First-principles data

4H-SiC (P63mc), O on C's site next to Ti on Si's site, 4H polytype, charge -1, spin 1/2, on the hexagonal site of C and the quasi-cubic site of Si, about Cs symmetry, nucleus: Si with 3 C at 1.88 to 1.93 Å and 1 Ti at 2.61 Å, 2.61 Å from the atom with the most spin by HSE06 (remark: the isotropic part lacks core polarization) → isotropic hyperfine interaction with the ²⁹Si nucleus 74.5 MHz, axial component b of the ²⁹Si hyperfine tensor (A∥ = a + 2b) 4.92 MHz
diamond cubic Si (Fd-3m), In on Si's site next to Pt on Si's site, charge 0, spin 1/2, about Cs symmetry, nucleus: Si with 1 Pt at 2.32 Å and 3 Si at 2.34 to 2.39 Å, 4.02 Å from the atom with the most spin, mean of 2 alike by r2SCAN on HSE06 geometries (remark: the isotropic part lacks core polarization) → isotropic hyperfine interaction with the ²⁹Si nucleus -17.9 MHz, axial component b of the ²⁹Si hyperfine tensor (A∥ = a + 2b) -6.29 MHz